Calculated properties

[transition-state theory on optB88-vdW//r2SCAN+rVV10] non-crystalline HfO2 with 6.7 surface OH groups per square nanometer, reaction O-H* + Ru(tmm)(CO)3 → O-Ru(CO)3(tmm·H)* (Ru(tmm)(CO)3 = tricarbonyl(trimethylenemethane)ruthenium) at a full inhibitor layer of butanethiol (bound by BuSH + OH* → C4H9S* + H2O; 3.3 per nm²), 1.19 nm² cell, gas at 10 Pa (remark: not checked against measurements; from a constrained structure, not a true saddle; one patch of a glass that a learned potential made; the product can fall back, so it assumes a further step that takes 1 s; the true top may be higher; with estimated vibrations): log10 of the net rate per site in s⁻¹, ignoring competing reactions (150 °C) = -23.2, log10 of the net rate per site in s⁻¹, ignoring competing reactions (250 °C) = -21.5, log10 of the net rate per site in s⁻¹, ignoring competing reactions (350 °C) = -20.4
[r²SCAN] alpha-quartz SiO2 (P3221), C on O's site next to C on Si's site, charge +1, C1 symmetry, atom: the defect's C with the shorter distance to its nearest O, with 2 O and 1 C as neighbours: single-atom (Einstein) wavenumber (stiffest axis, with all other atoms held) = 1255 cm-1, single-atom (Einstein) wavenumber (middle axis, with all other atoms held) = 1199 cm-1, single-atom (Einstein) wavenumber (softest axis, with all other atoms held) = 662 cm-1
[PBEsol ΔSCF on r2SCAN geometries] InGaZnO4 (P2/m), F on O's site, Ga and Zn ordered in rows, charge +1, on the O site with 1 Zn at 1.98 Å and 3 In at 2.15 to 2.17 Å, atom: Zn with 4 O at 1.94 to 2.15 Å and 1 F at 2.15 Å, 2.2 Å from the defect (remark: such values missed their lab check, which had only other elements): core-level Zn 2p binding-energy shift (relative to the perfect crystal) = 0.54 eV
[optB88-vdW//r2SCAN+rVV10] bare molybdenum(110), reaction [C5HF6O2]* + Mo(CO)6 → [C5HF6O2]Mo(CO)5* + CO at a full inhibitor layer of hexafluoroacetylacetone (enol) (bound by Hhfac → C5HO2F6* + ½ H2; 2.6 per nm²), 1.54 nm² cell (remark: not checked against measurements; a higher saddle may lie on the way; an unconfirmed saddle): transition-state energy (relative to the separated reactants) = 2.82 eV, activation barrier (from the adsorbed state) = 3.37 eV
[RPBE//rev-vdW-DF2] Ru(C2H5)(CO)2 adsorbed on the Ru(10-11) surface (remark: the same calculation in rev-vdW-DF2 missed its lab check; some starts fell apart, so it may be short-lived): formation energy (against Ru(s), CH4(g), H2O(g) and H2(g)) = 4.57 eV